Calculated properties

According to r2SCAN, a FeCo₂Ga(110) slab (space group Fm3̄m, #225) (film thickness 6.0 Å) has a γ_surf of 2.2 J/m2.